First-principles data

rock-salt barium monoxide in Fm-3m / HSE / computed electronic band gap 3.33 eV [experiment: band gap 3.98 eV (NaCl structure, 2 K, direct, at X)]
MoRu3 in Pmm2, +2% uniaxial strain along [010], other dimensions held / TASK / computed electronic band gap 0.00 eV
CaGa2Se2Te2 in Cccm / HISS / computed electronic band gap 2.09 eV
TiPtSe4 in P-3m1, fixed TiPtS4 cell / rev-vdW-DF2 / computed electronic band gap 0.00 eV